Q: What does PET-OMat-S (machine-learned potential) give for a Br-on-Se substitution (Br_Se) (site 2 of 6) in MgZnSe₂ (#156) (1-in-18 replacement)?
A: The substitution energy is 0.74 eV.

Q: What does DFT (PBE) give for a B-on-Si substitution (B_Si) (next to 4 Si) in Si₅C₃ (#215) (1-in-20 replacement) (remark: doubtful: it includes the strain energy of another functional's geometry)?
A: The substitution energy is -1.70 eV.

Task: estimate the PET-OMAD-S (machine-learned potential) result for a Se-on-S substitution (Se_S) in a sheet of tantalum disulfide (1-in-24 replacement).
Answer: substitution energy 0.42 eV

Task: estimate the DFT (PBEsol) result for a Te-on-As substitution (Te_As) in Tl₃AsS₃ (#160) (1-in-4 replacement) (remark: doubtful).
Answer: substitution energy 1.22 eV

Q: What does r2SCAN meta-GGA give for a Co-on-Pt substitution (Co_Pt) in Ir₇Pt (#65) (1-in-4 replacement)?
A: The substitution energy is -0.37 eV.

Task: estimate the BLYP result for a Pb-on-Zr substitution (Pb_Zr) in ZrTi₃N₄ (#221) (1-in-4 replacement) (remark: doubtful: it includes the strain energy of another functional's geometry).
Answer: substitution energy 9.22 eV

Task: estimate the PBE+D3 result for a Bi-on-Sb substitution (Bi_Sb) (site 4 of 6) in Sb₂STe₂ (#1) (1-in-12 replacement).
Answer: substitution energy -0.21 eV

Q: What does r2SCAN meta-GGA give for a N-on-C substitution (N_C) (site 5 of 5) in Sn₆C₅Ge (#156) (1-in-15 replacement) (remark: doubtful: it includes the strain energy of another functional's geometry)?
A: The substitution energy is -0.14 eV.

Q: What does r2SCAN meta-GGA give for an Ir-on-Ru substitution (Ir_Ru) (next to 8 Ru and 4 Ta) in TaNbRu₆ (#123) (1-in-24 replacement)?
A: The substitution energy is -0.85 eV.

Task: estimate the PET-MAD-S 1.6 (machine-learned potential) result for a Si-on-As substitution (Si_As) (site 4 of 5) in In₆As₅Sb (#6) (1-in-10 replacement).
Answer: substitution energy 1.49 eV

Q: What does r2SCAN meta-GGA give for Cu substituting for Ni (site 1 of 2) in CoNi3Si8 (Cmmm) (1 in 6)?
A: The substitution energy is 2.12 eV.

Task: estimate the PBE+D3(BJ) result for a Te-on-Se substitution (Te_Se) (next to 2 Sn and 1 Zr) in ZrSnSe₄ (#10) (1-in-16 replacement).
Answer: substitution energy 0.50 eV

Task: estimate the PBE+D3 result for a S-on-N substitution (S_N) (next to 4 Ga) in Ga₃AlN₂P₂ (#8) (1-in-8 replacement) (remark: doubtful: it includes the strain energy of another functional's geometry).
Answer: substitution energy -0.29 eV

Q: What does optB88-vdW give for a Cl-on-Se substitution (Cl_Se) (next to 3 W) in WTaSe₂Te₂ (#156) (1-in-8 replacement)?
A: The substitution energy is 0.34 eV.

Q: What does SevenNet-0 (machine-learned potential) give for a N-on-O substitution (N_O) (3-fold site) in zirconium germanate (#22) (ε_biaxial = +1.5%, strain plane (110) in the ordered-cell basis, doping level 1/20)?
A: The substitution energy is 4.81 eV.

Q: What does MACE-MPA-0 (machine-learned potential) give for V substituting for Mo in TiMoCoAl5 (P4/mmm) (1 in 4)?
A: The substitution energy is 0.15 eV.

Q: What does DFT (PBE) give for an As-on-Ge substitution (As_Ge) (site 1 of 5) in Si₆CGe₅ (#156) (1-in-15 replacement)?
A: The substitution energy is 0.30 eV.

Task: estimate the r2SCAN meta-GGA result for an Os-on-Ru substitution (Os_Ru) in LiRuN (#186) (ε_biaxial = +1.6%, strain plane (0001) in the ordered-cell basis, doping level 1/8) (remark: doubtful: it includes the strain energy of another functional's geometry).
Answer: substitution energy 0.69 eV

Q: What does PET-OMat-S+D3(BJ) (machine-learned potential) give for B substituting for C in Na2CO3 (C2/m) (1 in 8)?
A: The substitution energy is -0.91 eV.

Q: What does optB88-vdW give for Sb substituting for Si (next to 3 Ge and 1 Si) in Ge2Si3 (P-1) (1 in 18) (remark: doubtful: it includes the strain energy of another functional's geometry)?
A: The substitution energy is 1.10 eV.

Q: What does DFT (PBE) give for an As-on-S substitution (As_S) (site 1 of 3) in mercury sulfide (#186) (1-in-18 replacement) (remark: doubtful: it includes the strain energy of another functional's geometry)?
A: The substitution energy is 1.18 eV.

Q: What does DFT (PBEsol) give for B substituting for C (site 3 of 3) in Hf3Nb2C5 (C2/m) (1 in 15) (remark: doubtful: it relaxed to a cell whose proportions differ from the given one's by over 8%)?
A: The substitution energy is 0.45 eV.

Task: estimate the DFT (PBEsol) result for a Ge-on-As substitution (Ge_As) in ilmenite-type lithium metaarsenate (#148) (1-in-8 replacement) (remark: doubtful: it includes the strain energy of another functional's geometry).
Answer: substitution energy 0.45 eV

Q: What does DFT (PBEsol) give for an Al-on-Ge substitution (Al_Ge) in GeSi₂N₄ (#11) (1-in-4 replacement)?
A: The substitution energy is -1.01 eV.